Simulation summary

## HfZrCN (P4/mmm, no. 123)
r²SCAN results
a: 3.263 Å
length of lattice vector c: 4.605 Å
theoretical density: 10.02 g/cm3
average nearest-neighbour interatomic distance: 2.302 Å